Computed values

Hf<sub>2</sub>Ti<sub>3</sub>N<sub>5</sub> [R-3m, no. 166] by PBE => DOS near E<sub>F</sub> (about ±0.2 eV) 0.396 states/eV per atom
LuIn<sub>3</sub> [Pm-3m, no. 221], -1.2% (001) biaxial strain by PBE+D3 => DOS near E<sub>F</sub> (about ±0.2 eV) 0.412 states/eV per atom, energy relative to the unstrained structure 1.698 meV per atom, average in-plane stress (tensile positive) -1.221 GPa
MoCoGe [P-62m, no. 189], with the lattice vectors of TiCoGe by LDA => DOS near E<sub>F</sub> (about ±0.2 eV) 1.434 states/eV per atom, spin polarization ratio near the Fermi energy -6.78 %, maximum site-projected spin moment 0.200 Bohr magnetons
Ca2P [R-3m], -1.5% biaxial strain in the (0001) plane, other dimensions held by LDA => DOS near E<sub>F</sub> (about ±0.2 eV) 0.610 states/eV per atom, average Fermi velocity 2.934 10⁵ m/s, energy relative to the unstrained structure 3.562 meV per atom, average in-plane stress (tensile positive) -1.280 GPa
AsNbSe2Te2 [P-6m2] by PBE+D3(BJ) => DOS near E<sub>F</sub> (about ±0.2 eV) 0.712 states/eV per atom
TiSi [Cmmm, no. 65], uniaxial strain ∥ [010]: +2% by r2SCAN => DOS near E<sub>F</sub> (about ±0.2 eV) 0.550 states/eV per atom, energy relative to the unstrained structure 1.949 meV per atom, stress along the uniaxial loading direction (positive for tension) 2.013 GPa
PtPdGa<sub>2</sub> [P4/mmm, no. 123], with the lattice vectors of PtNiGa<sub>2</sub> by PBEsol => DOS near E<sub>F</sub> (about ±0.2 eV) 0.345 states/eV per atom, average Fermi velocity 8.315 10⁵ m/s
SnSi<sub>3</sub>C<sub>4</sub> [Pm, no. 6] by PBEsol => DOS near E<sub>F</sub> (about ±0.2 eV) 0.208 states/eV per atom
Pt<sub>3</sub>Pd<sub>3</sub>GeSi<sub>2</sub> [Amm2, no. 38], +2.4% (001) biaxial strain by PBEsol => DOS near E<sub>F</sub> (about ±0.2 eV) 0.203 states/eV per atom, energy relative to the unstrained structure 6.050 meV per atom, average in-plane stress (tensile positive) 2.976 GPa
RuN [P-62m] by PBE => DOS near E<sub>F</sub> (about ±0.2 eV) 0.946 states/eV per atom
PtBi2 [P31m], -3% biaxial strain in the (0001) plane, other dimensions held by WC => DOS near E<sub>F</sub> (about ±0.2 eV) 0.359 states/eV per atom
ZrMoN<sub>2</sub> [P-3m1, no. 164] by LDA => DOS near E<sub>F</sub> (about ±0.2 eV) 0.317 states/eV per atom, average Fermi velocity 3.612 10⁵ m/s
Ti3AlO6 [R3] by PBE => DOS near E<sub>F</sub> (about ±0.2 eV) 0.595 states/eV per atom
L1₀-ordered AgAu, uniaxial strain ∥ [100]: -1% by PBEsol => DOS near E<sub>F</sub> (about ±0.2 eV) 0.274 states/eV per atom, average Fermi velocity 12.53 10⁵ m/s, energy relative to the unstrained structure 0.202 meV per atom, stress along the uniaxial loading direction (positive for tension) -0.722 GPa
Hf2Ti2VN5 [C2/m], -1% biaxial strain in the (001) plane by PBEsol => DOS near E<sub>F</sub> (about ±0.2 eV) 0.392 states/eV per atom, energy relative to the unstrained structure 4.021 meV per atom, average in-plane stress (tensile positive) -6.240 GPa
Ti<sub>4</sub>AlSiC<sub>2</sub> [Pm, no. 6], pressure: 20 GPa by r2SCAN => DOS near E<sub>F</sub> (about ±0.2 eV) 0.347 states/eV per atom